DFT results

| Compound | Symmetry | Functional | Remark | Heat of formation [eV/atom] | measured |
|---|---|---|---|---|---|
| GeSi$_{5}$ | I$\bar{4}$m2 | DFT-PBE | - | 0.0 | - |
| K$_{4}$Br$_{3}$F | Pm$\bar{3}$m | DFT-PBEsol | - | -2.0 | - |
| LuVSe$_{4}$ | I4$_{1}$/amd | DFT-r2SCAN | - | -1.1 | - |
| TaVC | P3m1 | AM05+SOC | doubtful: it includes the strain energy of another functional's geometry | -0.5 | - |
| Ta$_{2}$RuPt | I4/mmm | AM05 | - | -0.5 | - |
| ZrIn | P4/nmm | DFT-r2SCAN | - | -0.2 | - |
| TaHf$_{2}$N$_{3}$ | P$\bar{6}$m2 | DFT-PBEsol | - | -1.4 | - |
| chalcopyrite AgGaTe$_{2}$ | - | DFT-PBEsol | - | -0.2 | formation enthalpy = -140.2 kJ/mol |
| HfZr$_{2}$N$_{3}$ | I4/mmm | DFT-r2SCAN | - | -1.9 | - |
| GeP3 | R-3m | DFT-PBEsol | - | -0.1 | - |
| HfZr$_{2}$CN$_{2}$ | P3m1 | DFT-r2SCAN | - | -1.7 | - |
| TiLi$_{2}$Al | Fm$\bar{3}$m | DFT-PBEsol | - | 0.1 | - |